With PBE, we obtain for ZrNb2B6 (P6/mmm) a ΔHf of -0.8 eV per atom.

Calculations on NbS4 (P-1) (NSP calculation) with HSEsol yield a ΔHf of -0.8 eV per atom.